Computed values

Q: What does r2SCAN+rVV10 give for monoclinic Au5Ge2As3 in P21?
A: The V/N is 20.6 Å³ per atom.

Task: estimate the r2SCAN result for rhombohedral YAuO2 in R-3m.
Answer: V/N 16.5 Å³ per atom

Q: What does r2SCAN+rVV10 give for monoclinic Zr3CO4 in P21/m?
A: The V/N is 12.1 Å³ per atom.

Task: estimate the r2SCAN+rVV10 result for orthorhombic In2GeSe5 in C2221.
Answer: V/N 28.3 Å³ per atom

Task: estimate the r2SCAN+rVV10 result for monoclinic Bi2GeSe5 in P21/c.
Answer: V/N 30.0 Å³ per atom

Q: What does r2SCAN give for orthorhombic Nb12MoSn3 in Pmmm?
A: The V/N is 18.4 Å³ per atom.

Task: estimate the r2SCAN+rVV10 result for trigonal ScAg3GaBi3 in P3m1.
Answer: V/N 24.2 Å³ per atom

Q: What does r2SCAN give for SrLaIn4 in Imm2?
A: The V/N is 29.1 Å³ per atom.